formula	symmetry	system	theory	result
NbSi<sub>3</sub>C<sub>4</sub>	Pm, no. 6	-	mBEEF	electronic density of states near the Fermi level (within about 0.4 eV) 0.178 states/eV per atom
MnNi<sub>5</sub>Se<sub>8</sub>	I-4m2, no. 119	Cu-on-Ni substitution (CuNi) (6-fold site), 1 of 10 replaced	DFT-PBEsol	unit-cell parameter a 6.984 Å; c-axis length 9.874 Å; average distance from the dopant site to its 6 nearest neighbors 2.456 Å; relative change in mean atomic volume 0.995 %